First-principles data

PBE predicts that Ge substituting for As (Ge_As) (site 1 of 3) in As2B3Sb (space group Cm) (1 out of 12) has a theoretical widest gap in the density of states around E_F of 0.916 eV and a theoretical energy separation between the highest filled and lowest empty states of 0.000 eV.
LDA predicts that monoclinic GaInO3(100) (space group C2/m) (thickness t = 12.7 Å) (remark: doubtful: it includes the strain energy of another functional's geometry) has an E_surf of 0.65 J m-2.
optB88-vdW gives CNb2Sn MAX phase an average DOS within approximately ±0.4 eV of the Fermi level of 0.497 states/eV per atom.
PBEsol gives the (010) surface of AgBiO2 (space group C2/m) (7.1 Å film) a theoretical lowest direct band-gap energy E_dir of 1.737 eV.
PBE gives a nanosheet of 1T-HfS2 (number of layers: 1) an electron affinity (EA) of 5.08 eV.
PBE predicts that CrO4V (space group I4_1md) has a theoretical bandgap energy of 0.00 eV. Experimentally, CrO4V (phase II) has a band gap of 2.6 eV.
LDA gives AlFPbS2 (space group P4/mmm) a theoretical energy separation between the highest filled and lowest empty states of 0.140 eV.
B3LYP+D4 gives CdHgTe2(11-20) (space group P3m1) (thickness t = 9.2 Å) an E_vac − E_VBM of 5.75 eV.
r2SCAN+D3(BJ) predicts that a sheet of In2TeSe (space group P63mc) (3 layers) (remark: doubtful) has an E_vac − E_VBM of 5.07 eV.
PBE predicts that Co3Ge2SiTi3 (space group P-6) has a formation enthalpy of -0.65 eV/atom.
PBEsol predicts that As3BIn2(100) (space group Imm2) (thickness t = 5.9 Å) has an electron affinity (EA) of 4.57 eV.
PBE predicts that HfN4Nb2Ta(11-20) (space group P3m1) (thickness t = 4.5 Å) has an E_surf of 2.35 J m-2.